Computed values

trigonal Ba$_3$MoO$_9$Y$_2$ [P-3m1], neutral vacant barium site (Va$_\text{Ba}$) (site 1 of 2), 30-atom supercell; DFT (r2SCAN); net spin magnetic moment per cell: 2 μB; maximum local spin moment: 0.380 μB
AlClS, neutral chlorine-on-sulfur antisite (Cl$_\text{S}$) in a sheet, 36-atom supercell; DFT (r2SCAN) (remark: doubtful); net spin magnetic moment per cell: 0.500 μB; maximum local spin moment: 0.009 μB
monoclinic Ag$_2$GaInSe$_2$Te$_2$ [C2], bismuth incorporated on the selenium sublattice (Bi$_\text{Se}$), sublattice concentration 1/8; mBEEF; net spin magnetic moment per cell: 1 μB; maximum local spin moment: 0.262 μB
monoclinic Al$_2$BrClS$_2$ [Cm], neutral vacant bromine site (Va$_\text{Br}$), 36-atom supercell; revTPSS; net spin magnetic moment per cell: 1 μB; maximum local spin moment: 0.219 μB
In8Te3Se4S [P3m1], neutral In vacancy (site 4 of 8), 48-atom cell; DD-RSH-CAM (remark: doubtful); net spin magnetic moment per cell: 1 μB
orthorhombic MgP$_2$ [Cmce], lead incorporated on the phosphorus sublattice (Pb$_\text{P}$) (3-fold site), sublattice concentration 1/48; MS1; net spin magnetic moment per cell: 1.001 μB; maximum local spin moment: 0.200 μB
GaAl6P4As3 [Imm2], Si substituting for P (site 2 of 2), 1 in 8; r2SCAN+D3(BJ) (remark: doubtful); net spin magnetic moment per cell: 0.243 μB; maximum local spin moment: 0.050 μB
trigonal Mg$_3$S$_5$Te$_3$Zn$_5$ [P3m1], antimony incorporated on the zinc sublattice (Sb$_\text{Zn}$) (site 5 of 5), sublattice concentration 1/15; r2SCAN+D4; net spin magnetic moment per cell: 1 μB; maximum local spin moment: 0.396 μB
Al2SnO5 [Cmcm], Ga substituting for Sn, 1 in 6; DFT (r2SCAN); net spin magnetic moment per cell: 1 μB; maximum local spin moment: 0.227 μB
tetragonal MgRbSb [P4/nmm], neutral vacant magnesium site (Va$_\text{Mg}$), 48-atom supercell; EV93; net spin magnetic moment per cell: 1.971 μB; maximum local spin moment: 0.132 μB
α-Ge$_3$N$_4$, sodium incorporated on the germanium sublattice (Na$_\text{Ge}$) (site 2 of 2), sublattice concentration 1/12; DFT (LDA) (remark: doubtful: the moment doesn't fit the electron count, so bands are partly filled on this k-mesh); net spin magnetic moment per cell: 2.726 μB; maximum local spin moment: 0.242 μB
Li2O [Fm-3m], Cd substituting for Li, 1 in 32; vdW-DF2; net spin magnetic moment per cell: 0.999 μB; maximum local spin moment: 0.202 μB
A-type O$_3$Y$_2$ [P-3m1], tungsten incorporated on the yttrium sublattice (W$_\text{Y}$), sublattice concentration 1/18; r2SCAN+rVV10; net spin magnetic moment per cell: 3 μB; maximum local spin moment: 1.509 μB
Na2SVO4F3 [P-1], neutral H interstitial, 44-atom cell; hybrid DFT (HSE06); net spin magnetic moment per cell: 9 μB
hexagonal Ga$_2$NiSc$_6$ [P-62m], neutral gallium-on-scandium antisite (Ga$_\text{Sc}$) (13-fold site), 27-atom supercell; hybrid DFT (HSE06) (remark: doubtful); net spin magnetic moment per cell: 8.071 μB
monoclinic Al$_2$NbO$_8$Ta [Cm], neutral vacant aluminum site (Va$_\text{Al}$) (site 1 of 2), 36-atom supercell; DFT (LDA); net spin magnetic moment per cell: 3 μB; maximum local spin moment: 0.632 μB
palmierite-type Ba$_3$Nb$_2$O$_8$, tin incorporated on the niobium sublattice (Sn$_\text{Nb}$), sublattice concentration 1/4; DFT (r2SCAN); net spin magnetic moment per cell: 1 μB; maximum local spin moment: 0.281 μB
monoclinic Cu$_2$PtRh [Cm], iron incorporated on the platinum sublattice (Fe$_\text{Pt}$), sublattice concentration 1/9; DFT (r2SCAN) (remark: doubtful); net spin magnetic moment per cell: 7.524 μB
rhombohedral Ca$_2$FeLaO$_6$ [R-3], cobalt incorporated on the iron sublattice (Co$_\text{Fe}$), sublattice concentration 1/4; DFT (PBEsol) (remark: not the ground state); net spin magnetic moment per cell: 11 μB; maximum local spin moment: 2.298 μB
InAlS3 [P63/mmc], neutral In interstitial, 30-atom cell; revTPSS (remark: doubtful); net spin magnetic moment per cell: 0.010 μB; maximum local spin moment: 0.000 μB
monoclinic Ca$_3$O$_8$V$_2$ [C2/m], germanium incorporated on the vanadium sublattice (Ge$_\text{V}$), sublattice concentration 1/8; DFT (r2SCAN); net spin magnetic moment per cell: 1 μB; maximum local spin moment: 0.666 μB
tetragonal InKTe$_2$ [I4/mcm], neutral vacant potassium site (Va$_\text{K}$), 32-atom supercell; HSE12 (remark: doubtful); net spin magnetic moment per cell: 1 μB
post-perovskite NaZnF3 [Cmcm], neutral F vacancy (site 1 of 2), 30-atom cell; AM05 (remark: doubtful); net spin magnetic moment per cell: 0.926 μB
Ni3Sb4O6F6 [I-43m], S substituting for O, 1 in 12; DFT (PBEsol) (remark: not the ground state); net spin magnetic moment per cell: 12 μB; maximum local spin moment: 1.671 μB
tetragonal CdIn$_2$O$_4$ [I4$_1$/amd], silver incorporated on the cadmium sublattice (Ag$_\text{Cd}$), sublattice concentration 1/4; DFT (LDA); net spin magnetic moment per cell: 0.999 μB; maximum local spin moment: 0.353 μB
monoclinic Cd$_5$Mg$_2$S$_5$Se$_2$ [Cm], neutral vacant magnesium site (Va$_\text{Mg}$) (next to 3 S and 1 Se), 28-atom supercell; r2SCAN+D3(BJ) (remark: doubtful: the moment doesn't fit the electron count, so bands are partly filled on this k-mesh); net spin magnetic moment per cell: 1.421 μB; maximum local spin moment: 0.305 μB
tetragonal CdMgO$_3$Zn [P-4m2], neutral vacant zinc site (Va$_\text{Zn}$), 48-atom supercell; r2SCAN+D3(BJ); net spin magnetic moment per cell: 2 μB; maximum local spin moment: 0.426 μB
tetragonal Ba$_2$CuO$_6$Te [I4/mmm], neutral hydrogen in an interstitial position (H$_\text{i}$), 30-atom supercell; HISS; net spin magnetic moment per cell: 2 μB; maximum local spin moment: 0.638 μB
trigonal CoRhRu [P3m1], neutral rhodium-on-ruthenium antisite (Rh$_\text{Ru}$), 27-atom supercell; DFT (r2SCAN) (remark: doubtful); net spin magnetic moment per cell: 19.71 μB
YTl2GaI6 [R3], neutral H interstitial, 30-atom cell; DFT (PBEsol); net spin magnetic moment per cell: 1 μB; maximum local spin moment: 0.267 μB
chalcopyrite AgAlS$_2$, rhenium incorporated on the silver sublattice (Re$_\text{Ag}$), sublattice concentration 1/8; WC; net spin magnetic moment per cell: 2 μB; maximum local spin moment: 1.352 μB
Na3PuO4 [Fmmm], Ce substituting for Pu, 1 in 4; DFT (r2SCAN); net spin magnetic moment per cell: 8 μB; maximum local spin moment: 3.163 μB